Computed values

According to HSE06 on r2SCAN geometries, an O atom (bonded to 1 In, 1 Ga and 1 Zn; 2.92 Å from the defect) at interstitial H (charge -1; as H on metal; nearest metals In at 1.7 Å, Zn at 2.5 Å, Ga at 2.7 Å, Ga at 2.7 Å and Ga at 3.6 Å) in amorphous InGaZnO<sub>4</sub> quenched at 3 K/ps (remark: such values missed their lab check; a learned potential made the glass; usually not the lowest form at this charge; includes a lasting rearrangement of the glass) has a ¹⁷O QCC (C_Q) of 5.81 MHz.